Computed values

According to r2SCAN meta-GGA, a-Ga2O3 with interstitial O (at a site where it relaxes in charge state 0 to a peroxide ion, with O–Ga bonds of 1.97 and 2.01 Å on one O and 1.88 and 2.12 Å on the other) (remark: a learned potential made the glass; not checked against measurements, and a related check on crystals missed; a single hole may be bound too weakly; one site in one model) has an effective Hubbard correlation energy U of the defect of -0.76 eV. According to r2SCAN+rVV10, perovskite SrHfO3 ((111) film at +2% biaxial strain, space group P21/c) (remark: not checked against measurements) has an effective number of nearest neighbors around Hf of 6, a largest Hf displacement magnitude u_max from ideal positions of 0.00 Å and a largest O displacement magnitude u_max from ideal positions of 0.40 Å. According to HSE06 on r2SCAN+rVV10 geometries, C in place of N at the 180° domain wall on (10-10) in wurtzite AlN (the zigzag inversion boundary IDB*, charge -1, one defect per 185 Å² of wall) (remark: not checked against measurements; uncorrected for its images' field, which can attract the wall) has a binding energy between defect and domain wall, Eb > 0 for attraction of 0.030 eV and an abs(E_domain 1 − E_domain 2) of the defect of 0.000 eV. According to transition-state theory on ωB97M-V//r2SCAN+rVV10, tricarbonyl(trimethylenemethane)ruthenium adsorbed on a full inhibitor layer of butanoic acid (bound by nPrCOOH + NH2* → C4H7O2* + NH3; 4.3 per nm²) on amorphous Si3N4 with 4.3×10¹⁴ cm⁻² NH2 and 4.3×10¹⁴ cm⁻² NH (slab cell with a surface area of 1.16 nm²) (remark: not checked against measurements; one patch of a glass that a learned potential made; the slab has a lower form; with estimated vibrations) has a log10[k_des,mol (s⁻¹)] at 150 °C of 11.5 and a log10[k_des,mol (s⁻¹)] at 250 °C of 12.7. At the rev-vdW-DF2 level, cyclo[C(CHCH3)CHCHCHCH] adsorbed on Si-terminated IrSi(011) (axes b < a < c) (remark: this method missed its lab check on binding energies) shows a G_ads (harmonic), 10 Pa, 200 °C of -0.75 eV, a G_ads (harmonic), 10 Pa, 300 °C of -0.45 eV and a G_ads (harmonic), 10 Pa, 400 °C of -0.14 eV. According to RPBE, the Hf vacancy on Al/Hf-terminated CrB-type HfAl(001) (ideal cut) (remark: not checked against measurements; its lowest form is Al vacancy plus Al on Hf's site; this ideal face wouldn't be stable in equilibrium) has an E_f^eff at 300 °C (relative to stoichiometric bulk) of 0.69 eV. At the HSE06 hybrid DFT level, interstitial H adjacent to a Zn-for-Al substitution in wurtzite AlN (energetically preferred configuration in each charge state) (remark: a charge isn't stable at this strain; not checked against measurements) shows a defect level E(+1/0) − Ev, (001) biaxial strain of +2% of -0.074 eV. At the transition-state theory on ωB97M-V//r2SCAN+rVV10 level, the reaction Si-H* + BCl3 → Si-BCl2* + HCl (ligand exchange on a hydrogen-ended surface) on Si(100)-(2×1)-H with singly H-terminated dimer atoms (lateral cell area of 1.18 nm²) (remark: not checked against measurements) shows a log10 r (r in s⁻¹ per free site), from the gas phase at 1 Torr and 100 °C of -17.4, a log10 r (r in s⁻¹ per free site), from the gas phase at 1 Torr and 200 °C of -13.3, a log10 r (r in s⁻¹ per free site), from the gas phase at 1 Torr and 300 °C of -10.6, a log10 r (r in s⁻¹ per free site), from the gas phase at 1 Torr and 400 °C of -8.7, a log10 of the surface reaction rate constant in s⁻¹, starting from the adsorbed state, at 100 °C of -10.5 and a log10 of the surface reaction rate constant in s⁻¹, starting from the adsorbed state, at 200 °C of -5.7.